[ωB97X-D3(BJ)] gaseous GeCl2(PH3)⁻, doublet, in loosely held pieces, anion of: dichloro(phosphine)germanium: Hirshfeld charge of the germanium atom = -0.14 e, net charge on each Cl atom from Hirshfeld population analysis = -0.37 e, integrated spin density on the Ge atom (Hirshfeld partitioning) = 0.78, integrated spin density on each Cl atom (Hirshfeld partitioning) = 0.07
[LAK on r2SCAN geometries] amorphous In-Zn oxide (In:Zn = 1:5), O atom (bonded to 1 In and 3 Zn; 3.53 Å from the defect) at an O vacancy holding one H (charge +1; as H on metal; the missing O was bonded to 4 Zn; nearest metals Zn at 1.8 Å, Zn at 1.8 Å, Zn at 2.4 Å, Zn at 2.9 Å and Zn at 3.1 Å) (remark: such values missed their lab check; a learned potential made the glass): electric quadrupole coupling constant C_Q of the O-17 nucleus = 1.87 MHz
[r2SCAN] the Σ5 (210)[001] symmetric tilt grain boundary in diamond-cubic Si (remark: from thin grains and few k-points, so it can be tenths of an eV off): highest occupied level minus bulk valence band maximum = -0.06 eV, lowest unoccupied level relative to the bulk CBM = 0.06 eV
[PBE0-D3(BJ)/SMD//B3LYP-D4] rupture of the Si–O linkage in an anionic cluster model of borosilicate glass, Si(OH)3-OB(OH)3⁻, by H3PO4 with water as solvent, associative attack at 1 molar etchant, with 3 more water molecules included explicitly (remark: this method missed its lab check; the change with temperature is unreliable): log10(k_Eyring/s⁻¹) per bond at 80 °C with 1 mol/L etchant = 3.6, log10(k_Eyring/s⁻¹) per bond at 160 °C with 1 mol/L etchant = 4.1